Calculated properties

Task: estimate the r²SCAN+rVV10 result for Na and In co-doped wurtzite ZnO (8.33% and 8.33% of cation sites, respectively) (cell and ions relaxed to zero stress, single Zn40Na4In4O48 SQS cell).
Answer: average Z*_Born(O) for directions perpendicular to c -2.07 e and mean Z*_∥(O), parallel to c -2.10 e

Task: estimate the r²SCAN+rVV10 result for Li and Y co-doped wurtzite ZnO (4.17% and 4.17% of cation sites, respectively) (cell and ions relaxed to zero stress, single Zn44Li2Y2O48 SQS cell).
Answer: average Z*_Born(O) for directions perpendicular to c -2.08 e and mean Z*_∥(O), parallel to c -2.13 e

Task: estimate the r²SCAN+rVV10 result for wurtzite Zn0.67Mg0.33O doped with Ce (4.17% of cation sites), charge-compensated by cation vacancies (4.17% of cation sites) (cell and ions relaxed to zero stress, single Zn28Mg16Ce2O48 SQS cell).
Answer: average Z*_Born(O) for directions perpendicular to c -2.00 e and mean Z*_∥(O), parallel to c -2.08 e

Task: estimate the r²SCAN+rVV10 result for wurtzite Zn0.67Mg0.33O doped with Sn (4.17% of cation sites), charge-compensated by cation vacancies (4.17% of cation sites) (cell and ions relaxed to zero stress, single Zn28Mg16Sn2O48 SQS cell).
Answer: average Z*_Born(O) for directions perpendicular to c -1.94 e and mean Z*_∥(O), parallel to c -2.04 e

Task: estimate the r²SCAN+rVV10 result for O-doped wurtzite Al0.75Sc0.25N with O on 6.25% of anion sites and charge-compensating vacancies on 2.08% of cation sites ((0001) film, +1% biaxial strain, one Al35Sc12N45O3 SQS).
Answer: average Z*_Born(O) for directions perpendicular to c -2.05 e and mean Z*_∥(O), parallel to c -2.86 e

Q: What does r²SCAN+rVV10 give for Li and B co-doped wurtzite ZnO (25% and 25% of cation sites, respectively) (cell and ions relaxed to zero stress, single Zn24Li12B12O48 SQS cell)?
A: The average Z*_Born(O) for directions perpendicular to c is -1.86 e and the mean Z*_∥(O), parallel to c is -1.86 e.

Task: estimate the r²SCAN+rVV10 result for wurtzite AlN with C on 2.08% of the anion sites and O on 2.08% of the anion sites (stress-free, Al48CN46O cell).
Answer: average Z*_Born(O) for directions perpendicular to c -2.38 e and mean Z*_∥(O), parallel to c -2.10 e

Q: What does r²SCAN+rVV10 give for wurtzite GaN with Mg on 2.08% of the cation sites and O on 2.08% of the anion sites (stress-free, one quasi-random Ga47MgN47O cell)?
A: The average Z*_Born(O) for directions perpendicular to c is -2.44 e and the mean Z*_∥(O), parallel to c is -2.80 e.